We ran BLYP on SrSc2PbO6 [P4/mmm] (at a pressure of 3 GPa) and found that its average volume per atom is 14.4 A^3/atom.